Simulation summary

PET-OMAD-S (machine-learned potential) gives K₄ZnBiAs (R3m) (+1% biaxial strain in the (10-10) plane) a lowest optical phonon at the zone centre (negative if imaginary) of 23.93 cm⁻¹.